formula  space group  case  functional  remark  result
alpha-Al2O3  R-3c  Ge on Al's site next to N on O's site, charge -1, spin 1/2, about C1 symmetry, nucleus: O with 3 Al at 1.82 to 1.98 Å and 1 Ge at 1.98 Å, 1.98 Å from the atom with the most spin, mean of 2 alike  HSE06  this charge is never the stable one  principal ¹⁷O hyperfine value (smallest in size) -116 MHz; principal ¹⁷O hyperfine value (middle in size) -116 MHz; principal ¹⁷O hyperfine value (largest in size) -166 MHz; core-polarization part of the isotropic ¹⁷O hyperfine coupling 11.5 MHz
amorphous In-Ga-Zn-O (In:Ga:Zn = 1:3:6)  -  O atom (of a hydroxyl; neighbours Zn at 1.97 Å (which has 4 O), Zn at 2.07 Å (4 O), In at 2.34 Å (6 O); H at 0.993 Å; 0.99 Å from the defect) at interstitial H (charge +1; as a hydroxyl; nearest metals Zn at 2.3 Å, Zn at 2.4 Å, Zn at 2.5 Å, Zn at 2.6 Å and In at 2.8 Å)  LAK with a full core hole on r2SCAN geometries  such values missed their lab check; a learned potential made the glass; includes a lasting rearrangement of the glass  shift of the onset of the O K-edge absorption (relative to the same atom without the defect) 1.74 eV; shift of the centroid of the O K-edge absorption (relative to the same atom without the defect) 1.43 eV
a-SiOC (9 at.% C, H-free, Si42C10O64 supercell)  -  reaction Si-C + CH3OH → Si-OCH3 + H-C of one molecule with one Si-C bond, attack at Si with 2 O and 2 C nearest neighbors, breaking a typical 1.95 Å bond to C, which has 4 Si neighbors and bond angles of 96°, 103° and 127° with that bond  r2SCAN+rVV10  barely checked against measurements; the glass is a bond-switching model; probably about 0.2 eV too low, to judge by coupled cluster on molecules  transition-state energy (relative to the free gas and the empty glass) 1.80 eV; activation barrier (from the molecule's lowest state beside the bond) 2.46 eV
clean Cu(111) surface  -  C atom (in CO; bonded to O, and to 3 Cu of the surface) of the adsorbed product of the step Ni(CO)4 → Ni(CO)3* + CO*, 1.14 nm⁻² coverage  r2SCAN ΔSCF on r2SCAN+rVV10 geometries  its lab check passed, but had no case like this; the product may have lower forms  core-level C 1s binding energy (from the Fermi level, calibrated to one measured line) 285.62 eV